First-principles data

Crystal	Case	Theory	Result
AlF3	recoil event initiated on the aluminum sublattice, 176-atom α-AlF3 supercell at 0 K, 6-fold F-coordinated recoil atom, v ∥ [1 -0.81 -0.19 0.09], 38° to the nearest bond, b = 1.0 Å for the F atom 3.4 Å ahead, one trajectory, T_recoil = 42.8 eV	r2SCAN molecular dynamics	distance of the struck atom from its site (at 3.22 fs) 0.55 Å; distance of the struck atom from its site (at 5.18 fs) 0.87 Å; distance of the struck atom from its site (at 7.28 fs) 1.16 Å; distance of the struck atom from its site (at 11.25 fs) 1.68 Å; distance of the struck atom from its site (at 16.51 fs) 2.31 Å; distance of the struck atom from its site (at 23.74 fs) 2.94 Å
MoS2	recoil event initiated on the sulfur sublattice, 2H polytype, coordination 3 to Mo, 150-atom box at 0 K, r2SCAN+rVV10-relaxed lattice, recoil direction about 3° from [0001], 47° away from a neighbour bond, impact parameter 0.2 Å relative to the S atom 3.1 Å ahead, single 32.6 eV recoil trajectory	r2SCAN molecular dynamics	distance of the struck atom from its site (at 444.5 fs) 2.13 Å; distance of the struck atom from its site (at 663.16 fs) 2.83 Å